Calculated properties

At the DFT-LDA level, a Se atom occupying a Cu lattice site (Se$_\text{Cu}$) in CuBS$_2$ in I-42d (1 in 8) (remark: doubtful: it includes the strain energy of another functional's geometry) shows a substitution energy of 4.03 eV.
According to r²SCAN+rVV10, a Mo atom occupying a Ni lattice site (Mo$_\text{Ni}$) in NiPdGe in P4/nmm (1 in 8) has a substitution energy of 2.40 eV.
At the r²SCAN+SOC level, a La atom occupying a Ti lattice site (La$_\text{Ti}$) in SnTi$_3$ in Pm-3m (1 in 24) shows a substitution energy of 1.21 eV.
At the DFT (PBEsol) level, S substituting for O (3-fold site) in Zn2WO4 in C2/c (1 in 16) shows a substitution energy of 3.22 eV.
At the WC level, a Si atom occupying an Al lattice site (Si$_\text{Al}$) (site 2 of 2) in Al$_4$BaO$_7$ in C2/c (1 in 8) (remark: doubtful: it includes the strain energy of another functional's geometry) shows a substitution energy of 3.01 eV.
At the HSE06 hybrid DFT level, Ag substituting for Rh in HfRh4Zn2Al in P4/mmm (1 in 16) shows a substitution energy of 2.08 eV.
At the SevenNet-0 (machine-learned potential) level, a Si atom occupying a Ga lattice site (Si$_\text{Ga}$) (next to 3 As and 1 P) in ordered In$_{0.625}$Ga$_{0.375}$P$_{0.125}$As$_{0.875}$ in Pmm2 (1 in 6) shows a substitution energy of 0.67 eV.
According to DFT-LDA, a Bi atom occupying a Sn lattice site (Bi$_\text{Sn}$) (next to 1 Ge and 3 Sn) in Sn$_5$Ge$_4$Si$_3$ in Cm (1 in 15) (remark: doubtful: it includes the strain energy of another functional's geometry) has a substitution energy of 0.59 eV.
At the PET-OMAD-S (machine-learned potential) level, Se substituting for P (site 2 of 3) in In7P3As3Sb in Imm2 (1 in 6) shows a substitution energy of -0.40 eV.
At the HSE06 hybrid DFT level, an I atom occupying a Te lattice site (I$_\text{Te}$) in V$_3$Te in Pm-3n (1 in 8) shows a substitution energy of 2.38 eV.
At the HSE06 hybrid DFT level, Ga substituting for Si in BaCo2Si2 in I4/mmm (1 in 10) shows a substitution energy of 0.70 eV.
At the BEEF-vdW level, a Hf atom occupying a Ti lattice site (Hf$_\text{Ti}$) in ZnTi$_2$N in P6$_3$/mmc (1 in 16) (remark: doubtful: it includes the strain energy of another functional's geometry) shows a substitution energy of 0.24 eV.
According to rSCAN, a Hf atom occupying a Ga lattice site (Hf$_\text{Ga}$) in α-silver gallium oxide in R-3m (1 in 7) (remark: doubtful: it includes the strain energy of another functional's geometry) has a substitution energy of -3.51 eV.
At the r2SCAN meta-GGA level, a Zr atom occupying a Ta lattice site (Zr$_\text{Ta}$) in PdTa in P4/nmm (1 in 16) shows a substitution energy of -0.61 eV.
According to MACE-MPA-0 (machine-learned potential), a Fe atom occupying an Ir lattice site (Fe$_\text{Ir}$) in Co$_4$Ir$_2$TaTi in P4mm (1 in 8) has a substitution energy of 0.59 eV.
According to r²SCAN+SOC, an Al atom occupying an In lattice site (Al$_\text{In}$) in Hf$_4$In$_2$ScN$_7$ in C2/m (1 in 4) (remark: doubtful: it includes the strain energy of another functional's geometry) has a substitution energy of -2.44 eV.
At the DFT-LDA level, a vanadium atom occupying a Ti lattice site in dititanium carbide (Ti$_2$C) in I4$_1$/amd (1 in 16) (remark: doubtful: it includes the strain energy of another functional's geometry) shows a substitution energy of 0.51 eV.
At the DFT (PBEsol) level, a Pb atom occupying a Sn lattice site (Pb$_\text{Sn}$) in kesterite-type SnCu$_2$MgSe$_4$ (1 in 4) shows a substitution energy of 0.61 eV.
According to PET-OMat-S (machine-learned potential), a Pd atom occupying a Zn lattice site (Pd$_\text{Zn}$) in cubic zinc peroxide (1 in 16) has a substitution energy of 2.47 eV.
According to r2SCAN meta-GGA, a S atom occupying an O lattice site (S$_\text{O}$) (site 3 of 4) in h-yttrium indium oxide (1 in 18) has a substitution energy of 3.70 eV.
At the DFT (PBEsol) level, Au substituting for Fe (next to 8 Fe) in Fe3Ge in Fm-3m (1 in 24) shows a substitution energy of 1.63 eV.
According to BEEF-vdW, a Ge atom occupying an As lattice site (Ge$_\text{As}$) in PdLaAs in P6$_3$/mmc (1 in 8) (remark: doubtful: it includes the strain energy of another functional's geometry) has a substitution energy of 0.89 eV.
At the PET-OMat-S (machine-learned potential) level, Bi substituting for Te (next to 4 Hg) in MgCd2Hg2Te5 in F222 (1 in 15) shows a substitution energy of 1.00 eV.
According to DFT (PBEsol), a Cd atom occupying a Mn lattice site (Cd$_\text{Mn}$) in Ni$_2$PtMnN in P4/mmm (1 in 8) (remark: doubtful: it relaxed to a cell whose proportions differ from the given one's by over 8%) has a substitution energy of 1.83 eV.
According to PBEsol+D3(BJ), an Ag atom occupying a Na lattice site (Ag$_\text{Na}$) in NaH$_3$PNO$_3$ in P6$_3$ (1 in 6) (remark: doubtful: it includes the strain energy of another functional's geometry) has a substitution energy of 3.95 eV.
At the rVV10 level, a Bi atom occupying a Se lattice site (Bi$_\text{Se}$) (site 2 of 6) in ordered In$_{1.5}$Al$_{0.5}$Se$_3$ in Cm (1 in 18) (remark: doubtful) shows a substitution energy of 0.99 eV.
According to r2SCAN meta-GGA, an As atom occupying a Te lattice site (As$_\text{Te}$) (site 6 of 7) in VMo$_3$SeTe$_7$ in P3m1 (1 in 21) (remark: doubtful: it includes the strain energy of another functional's geometry) has a substitution energy of 0.82 eV.
At the SevenNet-l3i5 (machine-learned potential) level, a Hg atom occupying a Cd lattice site (Hg$_\text{Cd}$) (next to 4 S) in ordered Cd$_{0.25}$Zn$_{0.75}$S$_{0.75}$Se$_{0.25}$ in P3m1 (1 in 8) shows a substitution energy of 1.08 eV.
At the rev-vdW-DF2 level, an As atom occupying a Ge lattice site (As$_\text{Ge}$) in Y$_8$CGe$_3$Te$_4$ in R-3m (1 in 6) (remark: doubtful: it includes the strain energy of another functional's geometry) shows a substitution energy of -1.65 eV.
At the r²SCAN+SOC level, a Pb atom occupying a Sn lattice site (Pb$_\text{Sn}$) in SnAg$_6$Sb in P4/mmm (1 in 4) shows a substitution energy of 0.23 eV.
According to r²SCAN+D3(BJ)-ATM, a Cd atom occupying an In lattice site (Cd$_\text{In}$) in indium niobate (InNbO$_4$) in P2/c (1 in 4) has a substitution energy of 3.44 eV.
According to r2SCAN meta-GGA, a Co atom occupying a Cu lattice site (Co$_\text{Cu}$) in AlCuAg$_2$Se$_4$ in I-4 (1 in 4) has a substitution energy of -0.42 eV.